Simulation summary

half-Heusler LuPtBi / LDA / theoretical band gap Eg: 0.00 eV
BaSrPt₂As₂ in No. 164 / LDA / density of states N(E) averaged over approximately EF ± 0.2 eV: 0.703 states/eV per atom
calcium dichloride (CaCl₂) in No. 225 / G0W0+BSE / 589 nm refractive index with excitonic contributions included: 1.814 [expt.: CaCl2 (hydrophilite, Pnnm): refractive index = 1.605 (at 589 nm)]
Al₂S₂Te in No. 109 / GGA-PBEsol / E_f: -0.86 eV atom⁻¹
GaAl6P4As3 in R3m, -1% biaxial strain in the (11-20) plane / GGA-PBEsol / cell length a: 3.903 Å / unit-cell parameter c: 66.67 Å / mass density: 3.259 g/cm^3 / avg. NN distance rNN: 2.373 Å / minimum first-shell distance around Al: 2.351 Å / longest Al–X distance (X = first-shell neighbor): 2.438 Å
RbLi₂H₃ in No. 71 / HSE / theoretical minimum direct band gap: 4.884 eV
Nb₄Au₃ in No. 191 / MS-PBEl (remark: doubtful) / density of states N(E) averaged over approximately EF ± 0.2 eV: 0.908 states/eV per atom
Cs₂MgSiS₄ in No. 121 / GGA-PBEsol / εs: 7.7